{"compound": "α-quartz GeO2", "space_group": "P3121", "system": "F on O's site next to a vacancy of O, charge 0, spin 1/2, about C1 symmetry, nucleus: O with 2 Ge at 1.73 to 1.78 Å, 1.78 Å from the atom with the most spin, the higher in isotropic coupling's size of 2 such", "method": "DD-PBE0 on HSE06 geometries", "remark": "this charge is never the stable one", "¹⁷O hyperfine coupling (Axx + Ayy + Azz)/3 [MHz]": -59.6, "anisotropic part b of the ¹⁷O hyperfine interaction (A∥ = a_iso + 2b) [MHz]": -12.1, "oxygen-17 quadrupole coupling constant (QCC) [MHz]": -7.22, "integrated spin magnetization in the atom's Voronoi volume [electrons]": 0.072}
{"compound": "monoclinic ZrO2", "system": "Si_Zr–Si_Zr, charge -1, spin 1/2, about C1 symmetry, nucleus: O with 4 Zr at 2.14 to 2.29 Å, 3.91 Å from the atom with the most spin", "method": "PBEsol on HSE06 geometries", "remark": "this charge is never the stable one", "¹⁷O hyperfine coupling (Axx + Ayy + Azz)/3 [MHz]": -0.66, "anisotropic part b of the ¹⁷O hyperfine interaction (A∥ = a_iso + 2b) [MHz]": -3.40, "oxygen-17 quadrupole coupling constant (QCC) [MHz]": -0.95, "integrated spin magnetization in the atom's Voronoi volume [electrons]": 0.039}
{"compound": "theta-Al2O3", "system": "Mg_Al, charge +1, spin 1, on the Al site with 6 O at a mean 1.93 Å, about Cs symmetry, nucleus: O with 3 Al at 1.77 to 1.87 Å, 2.62 Å from the atom with the most spin, mean of 2 alike", "method": "DD-PBE0 on HSE06 geometries", "¹⁷O hyperfine coupling (Axx + Ayy + Azz)/3 [MHz]": -5.69, "anisotropic part b of the ¹⁷O hyperfine interaction (A∥ = a_iso + 2b) [MHz]": -4.29, "oxygen-17 quadrupole coupling constant (QCC) [MHz]": 4.03, "integrated spin magnetization in the atom's Voronoi volume [electrons]": 0.046}
{"compound": "zircon (ZrSiO4)", "system": "V_O–V_O, charge +1, spin 1/2, about C2v symmetry, nucleus: O with 1 Si at 1.63 Å and 2 Zr at 2.05 to 2.29 Å, 5.52 Å from the atom with the most spin, mean of 2 alike", "method": "r²SCAN on HSE06 geometries", "remark": "in a test radical the isotropic part was over 25% off the all-electron value", "¹⁷O hyperfine coupling (Axx + Ayy + Azz)/3 [MHz]": -6.66, "anisotropic part b of the ¹⁷O hyperfine interaction (A∥ = a_iso + 2b) [MHz]": -0.56}